First-principles data

At the r2SCAN meta-GGA level, a cadmium atom occupying an aluminum lattice site (Cd_Al) (site 5 of 6) in Al6 As1 P2 Sb3 (Pmm2) (substitution level 1/24) (remark: doubtful) shows a net spin magnetisation per cell of 0.295 μ_B and a largest local magnetic moment (spin contribution) of 0.026 μ_B.

At the DFT (PBE) level, an aluminum atom occupying a silicon lattice site (Al_Si) (site 1 of 3) in Ge1 O8 Si3 (P1) (substitution level 1/6) shows a net spin magnetisation per cell of 1 μ_B and a largest local magnetic moment (spin contribution) of 0.187 μ_B.

At the PBE+D3 level, Pb substituting for In in beta-InSe (P63/mmc) (6.25% Pb) (remark: doubtful: the moment doesn't fit the electron count, so bands are partly filled on this k-mesh) shows a net spin magnetisation per cell of 0.673 μ_B and a largest local magnetic moment (spin contribution) of 0.069 μ_B.

At the PBE0 level, a neutral Cd vacancy in CdTe (P3m1) (36-atom cell) (remark: doubtful) shows a net spin magnetisation per cell of 2 μ_B.

According to revTPSS, the neutral cadmium vacancy (V_Cd) in Cd2 Mg1 O3 (P-3m1) (24-atom simulation cell) has a net spin magnetisation per cell of 2 μ_B and a largest local magnetic moment (spin contribution) of 0.248 μ_B.

According to r2SCAN meta-GGA, an erbium atom occupying an aluminum lattice site (Er_Al) (site 1 of 3) in Al6 As3 N1 P2 (P31m) (substitution level 1/18) has a net spin magnetisation per cell of 3 μ_B and a largest local magnetic moment (spin contribution) of 2.915 μ_B.

At the DFT (PBEsol) level, an indium atom occupying a silicon lattice site (In_Si) in Ge3 O8 Si1 (C2) (substitution level 1/4) shows a net spin magnetisation per cell of 1 μ_B and a largest local magnetic moment (spin contribution) of 0.175 μ_B.

According to r2SCAN meta-GGA, the neutral lithium vacancy (V_Li) (site 1 of 2) in β-lithium phosphate (32-atom simulation cell) has a net spin magnetisation per cell of 1 μ_B and a largest local magnetic moment (spin contribution) of 0.096 μ_B.

According to HSE06 hybrid DFT, a copper atom occupying a magnesium lattice site (Cu_Mg) in Cd2 Mg1 Se3 (P21) (substitution level 1/4) (remark: doubtful) has a net spin magnetisation per cell of 0.500 μ_B and a largest local magnetic moment (spin contribution) of 0.107 μ_B.

According to DFT (PBE), an iron atom occupying a silicon lattice site (Fe_Si) (site 1 of 2) in α-silicon nitride (substitution level 1/12) has a net spin magnetisation per cell of 4 μ_B and a largest local magnetic moment (spin contribution) of 3.081 μ_B.

According to vdW-DF-C09, Hg substituting for Li in LiNiVO4 (Cmcm) (1 in 4) has a net spin magnetisation per cell of 7 μ_B and a largest local magnetic moment (spin contribution) of 1.443 μ_B.

According to DFT (PBE), a barium atom occupying an yttrium lattice site (Ba_Y) in In2 N4 Sc1 Y1 (R3m) (substitution level 1/4) has a net spin magnetisation per cell of 0.968 μ_B and a largest local magnetic moment (spin contribution) of 0.117 μ_B.

According to DFT (PBEsol), an antimony atom occupying a tellurium lattice site (Sb_Te) (site 1 of 4) in Hg1 S2 Te2 Zn3 (P3m1) (substitution level 1/12) (remark: doubtful) has a net spin magnetisation per cell of 0.322 μ_B and a largest local magnetic moment (spin contribution) of 0.031 μ_B.

According to SCAN, Mg substituting for Li in RbLi2H3 (P-3m1) (1 in 8) (remark: doubtful) has a net spin magnetisation per cell of 0.211 μ_B and a largest local magnetic moment (spin contribution) of 0.012 μ_B.

At the AM05 level, a niobium atom occupying a molybdenum lattice site (Nb_Mo) in a sheet of Mo1 O4 W1 (substitution level 1/6) (remark: doubtful) shows a net spin magnetisation per cell of 0.010 μ_B and a largest local magnetic moment (spin contribution) of 0.001 μ_B.

At the WC level, the neutral arsenic vacancy (V_As) (next to 3 Al and 1 Ga) in Al2 As3 Ga1 (P3m1) (biaxial ε∥ = +1% in (0001) ({111} in cubic indices), 54 atoms/cell) (remark: doubtful) shows a net spin magnetisation per cell of 0.483 μ_B and a largest local magnetic moment (spin contribution) of 0.027 μ_B.

According to DFT-LDA, a neutral sulfur antisite on the indium site (S_In) (next to 1 In and 3 S) in In2 S1 Se1 (P-6m2) (biaxial ε∥ = +0.8% on (0001), 32 atoms/cell) (remark: doubtful) has a net spin magnetisation per cell of 0.000 μ_B and a largest local magnetic moment (spin contribution) of 0.000 μ_B.

At the DFT (PBEsol) level, a zinc atom occupying a silicon lattice site (Zn_Si) in FeSi-type cobalt monosilicide (substitution level 1/16) (remark: doubtful: the moment doesn't fit the electron count, so bands are partly filled on this k-mesh) shows a net spin magnetisation per cell of 1.378 μ_B and a largest local magnetic moment (spin contribution) of 0.134 μ_B.

At the PBE+D3(BJ) level, a germanium atom occupying an indium lattice site (Ge_In) in WZ indium phosphide (substitution level 1/18) (remark: doubtful) shows a net spin magnetisation per cell of 0.000 μ_B and a largest local magnetic moment (spin contribution) of 0.000 μ_B.

According to DFT (PBEsol), Ba substituting for Lu in LuSc2N3 (C2/m) (1 in 5) (remark: doubtful: a missing or small moment may come from starting with too little spin, or none) has a net spin magnetisation per cell of 0.000 μ_B and a largest local magnetic moment (spin contribution) of 0.000 μ_B.